crystal & case & theory & remark & result \\
\hline
gas-phase reaction Co(CO)2(NO)(PMe3) → Co(CO)(NO)(PMe3) + CO & - & a collision-limit estimate on ωB97M(2)//PBE0-D3(BJ) & not checked against measurements; the functionals disagree widely; far from the other functionals & log10 of an upper bound on the high-pressure rate constant in s⁻¹ at 200 °C -13.7; log10 of an upper bound on the high-pressure rate constant in s⁻¹ at 300 °C -8.0; log10 of an upper bound on the high-pressure rate constant in s⁻¹ at 400 °C -4.1 \\
wurtzite aluminum nitride & H$_{\mathrm{i}}$–N$_{\mathrm{i}}$, charge +1, spin 1/2, about C1 symmetry, nucleus: N with 1 N at 1.34 Å and 2 Al at 1.85 to 1.86 Å, part of the defect and with the most spin & PBEsol on HSE06 geometries & - & isotropic hyperfine parameter A$_{iso}$ of ¹⁴N 14.0 MHz; ¹⁴N anisotropic hyperfine constant b (A∥ = a + 2b) 29.3 MHz; ¹⁴N NQCC -4.49 MHz; Voronoi atomic spin population ρ 0.556 electrons \\
surface-bound CH on the (111) facet of platinum & 1.29 nm² surface supercell & optB88-vdW//rev-vdW-DF2 & - & E$_{form}$ per adsorbate (mean, 0.8 nm⁻², reference states CH$_4$(g), H$_2$(g)) 0.64 eV; E$_{form}$ per adsorbate (mean, 2.3 nm⁻², reference states CH$_4$(g), H$_2$(g)) 0.70 eV; E$_{form}$ per adsorbate (mean, 4.7 nm⁻², reference states CH$_4$(g), H$_2$(g)) 0.88 eV; E$_{form}$ per adsorbate (mean, 7.0 nm⁻², reference states CH$_4$(g), H$_2$(g)) 1.12 eV; E$_{form}$ per adsorbate (mean, 14.8 nm⁻², reference states CH$_4$(g), H$_2$(g)) 1.75 eV \\
beta-silicon nitride & Li$_{\mathrm{Si}}$ defect, direction-averaged, defect charge -3, carrier-phonon scattering not included & HSE06 (partly with r2SCAN force constants) + T-matrix and Boltzmann transport & the same calculation in r2SCAN missed its lab check on dopants that give free carriers; the defect's scattering is probably a little low; this method makes the pure crystal's conductivity far too high & κ$_{lat}$(300 K) at a defect concentration of 1×10¹⁷ cm⁻³ 204 W/mK; lattice thermal conductivity (LTC) with 1 × 10^18 defects/cm^3 at T = 300 K 201 W/mK; phononic thermal conductivity at 300 K with 1 × 10¹⁹ defects per cubic centimetre 178 W/mK; phononic thermal conductivity at 300 K with 1 × 10²⁰ defects per cubic centimeter 105 W/mK; k$_L$ (300 K, defect conc. 1e21 cm⁻³) 41.2 W/mK \\